Task: estimate the r2SCAN ΔSCF on r2SCAN+rVV10 geometries result for a surface O atom (bonded to Ga, and to Si of the adsorbate; 0.4 Å above the adsorbate-free surface's top heavy atom) beside reacted trisilylamine (split into H8NSi3 (on O and Zn) and H (on Ga)) on bare a-InGaZnO<sub>4</sub> surface (adsorbed at a surface density of 0.86 × 10¹⁴ per cm²) (remark: its lab check passed, but had no case like this; one small patch, and a learned potential made the glass; other products may be lower).
Answer: BE(O 1s) relative to E<sub>vac</sub> of the surface prior to adsorption (single-line experimental calibration) 537.19 eV, O 1s chemical shift referenced to the substrate's own O 1s line 1.16 eV, initial-state contribution to the O 1s core-level shift relative to the substrate peak 0.15 eV and screening component of the substrate-referenced oxygen 1s binding-energy shift 1.01 eV

Q: What does PBE0-D3(BJ)//ωB97X-D3(BJ) give for the gas-phase ion-pair formation e⁻ + AlMe2(OPh) → AlMe2⁺ + OPh⁻ + e⁻ (remark: not checked against measurements)?
A: The reaction threshold energy from thermochemistry at 0 K is 8.18 eV.

Task: estimate the RPBE + dilute-defect thermodynamics with r2SCAN vibrations result for antisite–interstitial pair (Al_Li + Li_i) in Al<sub>3</sub>Li (Pm-3m, No. 221) (lowest-energy structure identified) (remark: not checked against measurements).
Answer: log10 of the equilibrium defect site fraction (per lattice site) at 400 °C, on-stoichiometry -14.2, log₁₀ of the thermal-equilibrium defect concentration per lattice site at 400 °C for an 0.2 at.% Al excess -14.2 and log₁₀ of the thermal-equilibrium defect concentration per lattice site at 400 °C for an 0.2 at.% Li excess -14.2

Q: What does scalar-relativistic MP2 give for the isolated neutral Re–Bi diatomic system (spin-polarized (unrestricted), lowest state found) (remark: less sure, as one determinant describes the pair poorly; unlike r2SCAN's)?
A: The number of excess majority-spin electrons at a distance of 0.45 Å is 2.

Q: What does scalar-relativistic ωB97M-V give for the isolated neutral As–Mo diatomic system (lowest-energy electronic solution found, head-on encounter, energy as E<sub>CM</sub>) (remark: not checked against measurements)?
A: The distance of closest approach at 1000 eV is 0.621 Å and the distance of closest approach at 3000 eV is 0.4466 Å.

Task: estimate the r2SCAN+rVV10 with PBEsol's Born charges and ε∞ result for perovskite SrTiO3 with 4 Ba for Sr in 8 formula units (one quasi-random cell, (110) film at +2% biaxial strain, space group Cc, pseudocubic axes a ≤ b, single domain at 0 K and fixed strain) (remark: this method missed its lab check; for one orientation of the dopants; the cell is polar, so this may be a frozen ferroelectric's response; omits the quantum motion that keeps real SrTiO3 non-polar).
Answer: average static dielectric constant 60.7, out-of-plane static dielectric constant 71.1, static dielectric constant ε<sub>0</sub> in the a direction 68.8, static relative permittivity along the b axis 68.8 and static dielectric constant along c 44.5

Q: What does HSE06-D3(BJ)//r2SCAN+rVV10 give for the reaction O-H* + Mo(C6H6)2 → O-Mo(C6H6)(C6H6·H)* on β-Si<sub>3</sub>N<sub>4</sub>(0001) with surface group densities of 6.0 nm⁻² (OH) and 6.0 nm⁻² (NH) (cell footprint 1.50 nm²) (remark: r2SCAN+rVV10 missed its lab check on barriers; a lower path may exist; a structure isn't fully relaxed; the slab has a lower form)?
A: The transition-state energy relative to the separated reactants is 0.91 eV.

Q: What does HSE06 give for a V<sub>Si</sub> center in hafnon (HfO<sub>4</sub>Si) (charge 0, spin 1, about C1 symmetry, nucleus: Hf with 8 O at 2.01 to 2.39 Å, 3.32 Å from the atom with the most spin) (remark: a lower, rearranged state exists; the state is in doubt)?
A: The spin density integrated over the atom's Voronoi cell is 0.009 electrons, the l = 1 component of the spin population in the atom's PAW sphere is 0.001 electrons and the d contribution to the site's PAW-sphere spin magnetisation is 0.004 electrons.